Calculated properties

Crystal	Space group	Case	Theory	Result
Ba2 S1 Se1	R-3m, #166	-0.8% uniaxial strain along [0001]	r2SCAN	strain energy per atom 0.362 meV/atom; longitudinal stress in uniaxial tension (+) or compression (−) -0.365 GPa
Mo2 W1	P-1, #2	-1.5% biaxial strain in the (010) plane	EAM (force field)	strain energy per atom 11.14 meV/atom; mean in-plane stress (negative in compression) -7.675 GPa
rutile SnO2	P4_2/mnm, #136	-0.8% uniaxial strain along [110]	BEEF-vdW	strain energy per atom 0.877 meV/atom; longitudinal stress in uniaxial tension (+) or compression (−) -2.441 GPa
Al5 As2 In1 N4	R3, #146	+1.6% biaxial strain in the (0001) plane	PET-OMAD-S (machine-learned potential)	strain energy per atom 5.550 meV/atom; mean in-plane stress (negative in compression) 3.562 GPa
Fe4HfSi3	P4/mmm	-1% biaxial strain in the (001) plane	MACE-MPA-0 (machine-learned potential)	strain energy per atom 2.854 meV/atom; mean in-plane stress (negative in compression) -3.953 GPa
4H-Ge	-	-2.4% uniaxial strain along [11-20]	r²SCAN+D3(BJ)	strain energy per atom 6.225 meV/atom; longitudinal stress in uniaxial tension (+) or compression (−) -3.714 GPa
HfSn2O6	P-31m	-1.2% uniaxial strain along [0001]	PBEsol	strain energy per atom 0.806 meV/atom; longitudinal stress in uniaxial tension (+) or compression (−) -1.765 GPa
SnGe3	R-3m	+3% uniaxial strain along [11-20], other dimensions held	SevenNet-l3i5 (machine-learned potential)	strain energy per atom 5.634 meV/atom; longitudinal stress in uniaxial tension (+) or compression (−) 2.238 GPa
Si2N2O	Cmc21	-0.8% biaxial strain in the (100) plane	PET-MAD-S 1.6 (machine-learned potential)	strain energy per atom 1.356 meV/atom; mean in-plane stress (negative in compression) -2.261 GPa
zinc-blende MgTe	-	-1% uniaxial strain along [110]	PBEsol	strain energy per atom 0.355 meV/atom; longitudinal stress in uniaxial tension (+) or compression (−) -0.338 GPa
rock-salt PbSe	Fm-3m	-1.2% uniaxial strain along [111]	PBEsol	strain energy per atom 0.600 meV/atom; longitudinal stress in uniaxial tension (+) or compression (−) -0.556 GPa
MgCa2F6	P-31m	+3% uniaxial strain along [0001]	PBEsol	strain energy per atom 1.858 meV/atom; longitudinal stress in uniaxial tension (+) or compression (−) 1.502 GPa
AlBAs2	P-4m2	+1.5% biaxial strain in the (001) plane	r2SCAN	strain energy per atom 4.526 meV/atom; mean in-plane stress (negative in compression) 2.615 GPa
zinc-blende CdTe	-	+2% biaxial strain in the (111) plane	vdW-DF2	strain energy per atom 4.389 meV/atom; mean in-plane stress (negative in compression) 0.980 GPa
As4 Si1 Sn1 Zn2	I-42m, #121	+0.8% biaxial strain in the (001) plane	PET-OMAD-S (machine-learned potential)	strain energy per atom 0.796 meV/atom; mean in-plane stress (negative in compression) 0.669 GPa
Ba1 Pb4 Sr1 Te6	C2/m, #12	-3.6% uniaxial strain along [010]	r2SCAN	strain energy per atom 6.412 meV/atom; longitudinal stress in uniaxial tension (+) or compression (−) -1.519 GPa